{"compound": "Lu3AlO6", "space_group": "P21/m", "method": "r2SCAN+rVV10", "magnetization M [μ_B/atom]": 0.00}
{"compound": "SbPS4 (antimony thiophosphate)", "space_group": "P-1", "method": "r2SCAN+rVV10", "G-modulus [GPa]": 6, "elastic modulus (E) [GPa]": 15}
{"compound": "Ca2MgPd2", "space_group": "Immm", "method": "r²SCAN", "mean interband contribution to Im ε between 800 and 2500 nm": 25.0, "spectrally averaged (700–1350 nm) volume-normalised absorption of a small nanosphere in water [μm² per μm³]": 6.4, "spectrally averaged (400–700 nm) volume-normalised absorption of a small nanosphere in water [μm² per μm³]": 34.2}
{"compound": "Pd2Ag2Zn", "space_group": "I4/mmm", "method": "r²SCAN", "G-modulus [GPa]": 44, "elastic modulus (E) [GPa]": 120}